Simulation summary

1. Sn2NbS6 (#164): PBE+D3(BJ) energy of formation -0.71 eV per atom
2. MgCaAsCl (#25): PET-OMat-S (machine-learned potential) energy of formation -1.31 eV per atom
3. HgCd4Te5 (#160): r2SCAN+D4 (remark: doubtful: it includes the strain energy of another functional's geometry) energy of formation -0.46 eV per atom
4. HfTiSe4 (P21/m), P21/m order with 25% unlike pairs: r2SCAN (remark: doubtful: it includes the strain energy of another functional's geometry) energy of formation -1.28 eV per atom